compound, space group, system, functional, λe-ph, 300 K electron mean free path [nm]
bcc barium, -, 1.5 GPa, DFT (PBEsol), 0.368, 6.928
rock-salt TiN, Fm-3m, at 1.5 GPa, DFT (PBEsol), 0.664, 4.437